Within DD-PBE0 on HSE06 geometries, C on Si's site next to a vacancy of Si in 4H-SiC (P63mc) (4H polytype, charge -3, spin 1/2, on the hexagonal site of Si and the quasi-cubic site of Si, about Cs symmetry, nucleus: Si with 4 C at 1.87 to 1.89 Å, 4.64 Å from the atom with the most spin, mean of 2 alike) is found to have a net spin on the atom (in its Voronoi cell) of 0.007 electrons.
The reaction O-H* + MoO2Br2 → O-MoO2Br* + HBr on OH-terminated amorphous HfO2 (6.7 OH nm⁻²) (at a gas pressure of 10 Pa, in a 1.19 nm² simulation cell) was studied in transition-state theory on rev-vdW-DF2//r²SCAN+rVV10 (remark: this method missed its lab check on sticking probabilities; one patch of a glass that a learned potential made; with estimated vibrations), where its log10 of the net rate per site in s⁻¹, ignoring competing reactions (150 °C) equals 3.7, its log10 of the net rate per site in s⁻¹, ignoring competing reactions (250 °C) equals 4.1, its log10 of the net rate per site in s⁻¹, ignoring competing reactions (350 °C) equals 3.9 and its log10 of the net rate per site in s⁻¹, ignoring competing reactions (450 °C) equals 3.4.
Within r²SCAN on HSE06 geometries, the H-H pair (H_{i}–H_{i}) in monoclinic zirconium oxide (P21/c, monoclinic) (charge +1, spin 1/2, about C1 symmetry, nucleus: H with 1 O at 0.98 Å and 1 Zr at 2.39 Å, part of the defect, 2.39 Å from the atom with the most spin) (remark: this charge is never the stable one) is found to have an isotropic ¹H hyperfine coupling a of 6.70 MHz, an axial ¹H hyperfine coupling b (A∥ = a + 2b) of 1.99 MHz and a net spin on the atom (in its Voronoi cell) of 0.010 electrons.
w-Zn0.67Mg0.33O containing uncompensated V_O at 2.08% of the O sites (zero pressure, single Zn32Mg16O47 SQS realization, lowest switching path found with all atoms free to move independently, 48 f.u.) was studied in DFT (PBEsol) (remark: not checked against measurements; its saddle is one of uniform reversal), where its switching barrier equals 58.8 meV per formula unit.
the aqueous oxidation of the Ge-Sn bond of GeH3-SnH3 (a cluster model of GeSn) by peracetic acid (3 further explicit waters, etchant at 1 mol/L, one-step oxidation) was studied in ωB97M-V/SMD//B3LYP-D4 (remark: this method missed its lab check; probably too high, as this functional overestimates saddles with a long O-O bond), where its electronic energy of the transition state relative to the separated reactants (Ge-O forms, Sn-O forms, Ge-Sn breaks and O-O breaks) equals 94.0 kJ/mol.
gaseous AlCl(OMe) (name: chloro(methoxo)aluminium) was studied in binary-encounter-Bethe (BEB) theory on Hartree-Fock orbitals with an ωB97M-V threshold (remark: not checked against measurements), where its electron-impact ionization rate coefficient (Maxwellian electrons, kT = 2 eV) equals 3.4e-16 m³/s, its electron-impact ionization rate coefficient (Maxwellian electrons, kT = 3 eV) equals 2.4e-15 m³/s, its electron-impact ionization rate coefficient (Maxwellian electrons, kT = 5 eV) equals 1.4e-14 m³/s and its electron-impact ionization rate coefficient (Maxwellian electrons, kT = 10 eV) equals 7.2e-14 m³/s.
Tricarbonyl(2,3-dimethylbutadiene)ruthenium adsorbed on a full inhibitor layer of aniline (bound by aniline → C6H6N* + ½ H2; 1.9 per nm²) on clean (0001) facet of Ru (1.57 nm² supercell) was studied in transition-state theory on optB88-vdW//r²SCAN+rVV10 (remark: not checked against measurements; it binds more strongly between the inhibitors; with estimated vibrations), where its Arrhenius activation energy of molecular desorption (250 °C) equals 0.83 eV, its log10 of the rate constant of molecular desorption in s⁻¹ (150 °C) equals 8.5, its log10 of the rate constant of molecular desorption in s⁻¹ (250 °C) equals 10.4 and its log10 of the rate constant of molecular desorption in s⁻¹ (350 °C) equals 11.7.
Within HSE06 hybrid DFT, Ti incorporated on the Al sublattice (TiAl) in corundum (aluminium oxide) (remark: this charge state isn't settled) is found to have a distance from the Ti atom to its nearest neighbour, O (charge +1) of 1.86 Å, a displacement of the Ti atom from the lattice site (charge +1) of 0.04 Å, a distance from the Ti atom to its nearest neighbour, O (charge 0) of 1.91 Å, a displacement of the Ti atom from the lattice site (charge 0) of 0.05 Å, a distance from the Ti atom to its nearest neighbour, O (charge -1) of 2.02 Å and a displacement of the Ti atom from the lattice site (charge -1) of 0.08 Å.